Computed values

Fe2Co3Ni3 [P4mm], +1% uniaxial strain along [001] by DFT (r2SCAN) -> density of states within about 0.2 eV of the Fermi level 0.613 states/eV per atom, spin polarisation near the Fermi level -58.91 %, largest spin moment on one atom 2.984 μB
AlCo [R3̄m], ε_biax = +1% in the (0001) plane by LDA (VWN) -> density of states within about 0.2 eV of the Fermi level 0.909 states/eV per atom, mean Fermi velocity 2.564 10⁵ m/s, spin polarisation near the Fermi level -39.74 %, largest spin moment on one atom 1.326 μB
CaTiO3 [Pm-3m], on the lattice of PbTiO3 by MACE-MPA-0 (machine-learned potential) -> lowest optical phonon at the zone centre (negative if imaginary) -185.7 cm⁻¹
C₆Ge₅Pb [P3m1] by PBEsol+D3 -> hole mass (harmonic mean over directions) 0.469 m_e
β′-AgZn [Pm-3m], +1.5% shear strain between [001] and [110] by LDA+SOC -> density of states within about 0.2 eV of the Fermi level 0.242 states/eV per atom, mean Fermi velocity 14.11 10⁵ m/s
IrTa₂ [I4/mcm] by WC -> density of states within about 0.2 eV of the Fermi level 0.851 states/eV per atom
O₈Ti₃Zr [P4̄m2], ε_biax = -3.6% in the (110) plane by GLLB-SC -> calculated band gap 4.02 eV
Ruddlesden-Popper Sr3Fe2O6 [I4/mmm], +1.2% biaxial strain in the (110) plane by DFT (PBE) -> lattice constant a 3.908 Å, lattice constant c 20.46 Å, density 5.003 g/cm³, mean distance to the nearest neighbour 2.125 Å, shortest distance from O to its first shell of neighbours 1.943 Å, longest distance from O to its first shell of neighbours 1.978 Å
GeIrPt₃Si₃ [Pm] by MACE-MPA-0 (machine-learned potential) -> formation energy -0.64 eV/atom
F₆Li₂Mn [P4₂/mnm] by DFT (r2SCAN) -> bulk modulus 59 GPa
CsLi₃S₂ [P3̄m1], +2% equibiaxial strain in (0001), other strain components zero by r2SCAN+SOC -> mean electron effective mass 0.45 m_e
O₄SiTi [P2], under 5 GPa pressure by PBEsol0 -> calculated smallest direct gap 6.248 eV
kesterite Cu₂Se₄SnZn [I4̄], uniaxially strained by +2% along [110] by DFT (PBEsol) -> lattice constant c 11.18 Å, density 5.691 g/cm³, mean distance to the nearest neighbour 2.426 Å, shortest distance from Sn to its first shell of neighbours 2.591 Å, longest distance from Sn to its first shell of neighbours 2.602 Å, mean transverse strain -0.640 %; vs measured: unstrained Cu2Se4SnZn (tetragonal, I-4): a = 5.693, c = 11.33 Å, density = 5.689 g/cm³
AlInN₃Sc [Cm] by DFT (PBE) (remark: doubtful) -> hole mass (harmonic mean over directions) 1.120 m_e
BiRb₃ [Fm3̄m], under 2 GPa pressure by DFT (PBEsol) -> lattice constant a 8.520 Å, density 4.998 g/cm³, mean distance to the nearest neighbour 3.689 Å, mean distance from the Rb site to its 8 nearest neighbours 3.689 Å; vs measured: BiRb3 (BiF3 type, Fm-3m) at ambient pressure: a = 8.98 Å (high-temperature phase, above 503 K); BiRb3 (cubic, Fm-3m) at ambient pressure: density = 4.27 g/cm³ (X-ray density)
Pb₂STe [Cm] by DFT (r2SCAN) -> mean distance from the Pb site to its 4 nearest neighbours 3.063 Å
H2MnO2, sheet, +2% biaxial strain in its plane by hybrid DFT (HSE06) -> calculated band gap 1.97 eV
CoMnNi₂ [C2/m] by SevenNet-l3i5 (machine-learned potential) -> formation energy 0.01 eV/atom
GeO₂Pb [Cmc2₁] by DFT (PBEsol) -> calculated smallest direct gap 1.674 eV
TiGeO4 [Pmmm], -1% uniaxial strain along [100] by rigid-ion Morse (force field) -> energy relative to the unstrained cell 1.325 meV/atom, uniaxial stress, positive in tension -4.306 GPa
La₂O₆PbSn [R3̄] by r2SCAN+rVV10 -> volume 15.7 Å³/atom
Ga3PAs2 [Imm2] by DFT (PBEsol) -> longitudinal speed of sound in a polycrystal 5.242 km/s, transverse speed of sound in a polycrystal 3.060 km/s, elastic Debye temperature 361.9 K
AlAs₄B₃ [P4̄3m], -4.5% equibiaxial strain in (001), other strain components zero by rSCAN -> calculated smallest direct gap 0.806 eV
CMo₂N₃Ta₂ [P4/mmm], under 8 GPa pressure by SevenNet-0 (machine-learned potential) -> volume 10.5 Å³/atom